Calculated properties

Formula & Symmetry & Case & Theory & Result \\
\hline
SbTaS4 & Cm & - & PBE+D3(BJ) & density of states within about 0.2 eV of the Fermi level 0.218 states/eV per atom \\
SnHgAg2 & F-43m & - & DFT-PBEsol & density of states within about 0.2 eV of the Fermi level 0.405 states/eV per atom; mean Fermi velocity 9.997 10⁵ m/s \\
HgLi4GeO4 & C2/m & - & revTPSS & density of states within about 0.2 eV of the Fermi level 0.159 states/eV per atom \\
PtIrSi2 & Pmn21 & -2% biaxial strain in the (001) plane & DFT-PBEsol & density of states within about 0.2 eV of the Fermi level 0.130 states/eV per atom; energy relative to the unstrained cell 14.74 meV/atom; mean in-plane stress, positive in tension -8.271 GPa \\
CrHfN2 & P-3m1 & - & DFT-PBEsol & density of states within about 0.2 eV of the Fermi level 0.353 states/eV per atom; mean Fermi velocity 3.368 10⁵ m/s; spin polarisation near the Fermi level 29.46 %; largest spin moment on one atom 2.145 μB \\
PbTaO3 & Pm-3m & at 20 GPa & WC & density of states within about 0.2 eV of the Fermi level 0.393 states/eV per atom \\
Co7W & P4/mmm & - & DFT-PBEsol & density of states within about 0.2 eV of the Fermi level 0.942 states/eV per atom; spin polarisation near the Fermi level -57.48 %; largest spin moment on one atom 1.864 μB \\
ZrCu & Pm-3m & - & TPSS & density of states within about 0.2 eV of the Fermi level 1.370 states/eV per atom; mean Fermi velocity 2.998 10⁵ m/s \\
HfTaSnS6 & P3m1 & - & DFT-PBE & density of states within about 0.2 eV of the Fermi level 0.257 states/eV per atom \\
WAs2 & C2/m & +1.5% uniaxial strain along [100] & DFT-PBE & density of states within about 0.2 eV of the Fermi level 0.435 states/eV per atom; energy relative to the unstrained cell 3.019 meV/atom; uniaxial stress, positive in tension 3.582 GPa \\
VTiC2 & R-3m & +3.38% [1-100]/[0001] shear strain & MS2 & density of states within about 0.2 eV of the Fermi level 0.408 states/eV per atom; mean Fermi velocity 4.230 10⁵ m/s \\
NiAs-type TiTe & P63/mmc & - & DFT-PBE & density of states within about 0.2 eV of the Fermi level 0.787 states/eV per atom \\
RuPbO3 & Pm-3m & - & DFT-PBE & density of states within about 0.2 eV of the Fermi level 0.474 states/eV per atom; spin polarisation near the Fermi level -12.56 %; largest spin moment on one atom 0.993 μB \\
TaMnB4 & R3m & -2% biaxial strain in the (0001) plane & DFT-PBEsol & density of states within about 0.2 eV of the Fermi level 0.423 states/eV per atom; spin polarisation near the Fermi level 19.16 %; largest spin moment on one atom 1.218 μB; energy relative to the unstrained cell 14.23 meV/atom; mean in-plane stress, positive in tension -12.61 GPa \\
β′-ZnAg & - & (001) biaxial strain, ε = +2% & DFT-PBE & density of states within about 0.2 eV of the Fermi level 0.251 states/eV per atom; mean Fermi velocity 13.99 10⁵ m/s; energy relative to the unstrained cell 2.342 meV/atom; mean in-plane stress, positive in tension 1.665 GPa \\
Ta2W3Re & Cmm2 & - & DFT-PBEsol & density of states within about 0.2 eV of the Fermi level 0.528 states/eV per atom \\
ZrS & P4/nmm & -0.75% biaxial strain in the (001) plane & rev-vdW-DF2 & density of states within about 0.2 eV of the Fermi level 0.681 states/eV per atom; energy relative to the unstrained cell 2.026 meV/atom; mean in-plane stress, positive in tension -2.336 GPa \\
Pr2CN2O2 & P-3m1 & +1.5% uniaxial strain along [11-20] & DFT-PBEsol & density of states within about 0.2 eV of the Fermi level 1.695 states/eV per atom; spin polarisation near the Fermi level 100 %; largest spin moment on one atom 1.875 μB; energy relative to the unstrained cell 0.668 meV/atom; uniaxial stress, positive in tension 1.777 GPa \\
VTiGe2 & Pmmm & under 3 GPa & DFT-PBE & density of states within about 0.2 eV of the Fermi level 0.733 states/eV per atom \\
Sn4CuPdNi2 & P2/m & - & DFT-r2SCAN & density of states within about 0.2 eV of the Fermi level 0.440 states/eV per atom \\
Cd3CSe & Pmmm & - & DFT-PBE & density of states within about 0.2 eV of the Fermi level 0.114 states/eV per atom \\
Ni6CoFe & R-3m & - & DFT-PBEsol & density of states within about 0.2 eV of the Fermi level 1.205 states/eV per atom; spin polarisation near the Fermi level -64.72 %; largest spin moment on one atom 2.771 μB \\
Hg3Zr & Pm-3m & keeping the ZrIr3 lattice & vdW-DF-cx & density of states within about 0.2 eV of the Fermi level 0.655 states/eV per atom; mean Fermi velocity 4.101 10⁵ m/s \\
Cu2MnGaSe4 & I-4 & +1% uniaxial strain along [001], other dimensions held & DFT (LDA) & density of states within about 0.2 eV of the Fermi level 0.314 states/eV per atom; spin polarisation near the Fermi level 99.84 %; largest spin moment on one atom 4.229 μB \\